r2SCAN run on Cr2Y2Si2C [C2/m], (001) slab, top layer Si, then Y finished: mean tensile surface stress (τ11 + τ22)/2 = 1.7 N/m
HSE06 run on Sm2O2CN2 [P-3m1], O(i) defect (remark: further charges may be stable; 4f levels left out) finished: trap level Et − Ev (0/2-) = 2.10 eV, trap depth Ec − Et (0/2-) = 2.95 eV
r2SCAN with HSE06 band edges run on GaCu2BS4 [I-4], F(S) defect (remark: further charges may be stable) finished: photoluminescence linewidth at 300 K for recombination of a conduction-band electron with the defect in charge state +1 = 0.56 eV
r2SCAN run on LiB13C2 [Imma], (110) slab, top layer B, then C and, on the other side, top layer B, then B finished: γ_avg = 2.92 J/m², position of filled surface states above the valence band edge = 0.39 eV, surface LUMO depth below the bulk conduction band minimum = 1.46 eV, isotropic part of the mean tensile surface stress = 1.0 N/m
r2SCAN+rVV10 run on Hg3CsBr7 [C2/m] finished: theoretical minimum direct band gap with spin-orbit coupling = 2.07 eV
r2SCAN with HSE06 band edges run on Mg3WN4 [Pmn21], N on W's site finished: PL band width W(300 K) for hole capture by the -1 state = 0.55 eV
HSE06 run on AlInN2 [Pmc2_1], (010) slab, top layer InN, then Al, from the bulk band edges finished: E_vac − E_VBM = 5.9 eV
r2SCAN with HSE06 band edges run on CdBe2Se3 [Fdd2], interstitial Cd finished: trap level Et − Ev (1-/2-) = 3.23 eV, trap depth Ec − Et (1-/2-) = 0.11 eV
r2SCAN with HSE06 band edges run on topaz-type Al2GeO4F2, Cr(Al) defect (remark: further charges may be stable) finished: photoluminescence linewidth at 300 K for recombination of a conduction-band electron with the defect in charge state +1 = 0.77 eV
r2SCAN+rVV10 run on Ti3Te4 [C2/m], V(Ti)^× defect, 2a position, fractional coordinates 0, 0, 0, titanium-rich environment finished: formation energy before relaxation = 1.21 eV, variation of the total magnetic moment = 2.9 μ_B
r2SCAN with HSE06 band edges run on Mo4Nd2TlLiO16 [C2/c], Li(Tl) defect, under the most favorable growth conditions for the defect (remark: further charges may be stable) finished: E_form at the VBM (q = 0) = 0.57 eV
r2SCAN+rVV10 with HSE06 band edges run on SrSbS2F [P-1], Sn(Sb) defect, 2i, frac. coords. 0.27 0.6 0.63, growth conditions minimizing the defect's E_form finished: E_form at the VBM (q = +1) = -0.08 eV, E_form at the VBM (q = 0) = 0.69 eV, E_form at the VBM (q = -1) = 1.86 eV